Simulation summary

Task: estimate the r2SCAN result for Rb$_2$AgCl$_7$ (I4/mmm, tetragonal) (remark: doubtful).
Answer: hole mass (harmonic mean over directions) 0.835 m_e